When the reactant complex of the gas-phase silylation Ni(acac)2 + SiH2Cl2 → Ni(SiHCl2)(acac) + Hacac (triplet; Hacac: acetylacetone (enol), acac: acetylacetonate) is calculated with ωB97X-V, the H-O distance (bond that the reaction forms) is 2.67 Å and the H-O Mayer bond order (bond that the reaction forms) is 0.00.
When the transition state of the gas-phase protolysis MoO2(acac)2 + HCOOH → MoO2(HCOO)(acac) + Hacac (singlet path; Hacac: acetylacetone (enol), acac: acetylacetonate) is calculated with ωB97X-D3(BJ), the H-O distance (forming bond) is 1.19 Å and the H-O Mayer bond order (forming bond) is 0.53.
When the gas-phase protonolysis TS for HfH(CH3O)3 + H2 → HfH2(CH3O)2 + CH3OH (on the singlet potential energy surface) is calculated with ωB97X-D3(BJ), the H-O distance (forming bond) is 1.20 Å and the H-O Mayer bond order (forming bond) is 0.41.